Calculated properties

amorphous SiO2 with 4.1 F per nm², etch step (*O)2SiF2 + H2O(g) → (*O)SiF2(OH) + *OH (H2O breaking the Si-O back bond), at the Si that starts bonded to F at 1.56, F at 1.58, O at 1.60 and O at 1.61 Å, whose 1.61 Å bond breaks, 1.45 nm² cell | r²SCAN+rVV10 (remark: one patch of a glass that a learned potential made; one site of one small amorphous model; the surface is metastable, as it has a lower form) | μ_⊥(TS) − μ_⊥(initial surface) per cell, positive toward the vacuum: 0.10 e Å | change Δp in the outward component of the cell's electric dipole moment from the starting surface to the final state with products adsorbed: 0.03 e Å
Si(100)-(2×1), with one F on each dimer atom, etch step (*O)(*Si)(*SiF)SiF + HF(g) → (*O)(*SiF)SiF2 + *SiH (HF breaking the Si-Si back bond; O inserted in one of its back bonds), 1.18 nm² cell | r²SCAN+rVV10 | μ_⊥(TS) − μ_⊥(initial surface) per cell, positive toward the vacuum: 0.12 e Å | Hirshfeld (stockholder) charge of the reacting fluorine atom in the activated complex: -0.03 e | Hirshfeld (stockholder) charge of the reacting hydrogen atom in the activated complex: 0.13 e | change Δp in the outward component of the cell's electric dipole moment from the starting surface to the final state with products adsorbed: 0.03 e Å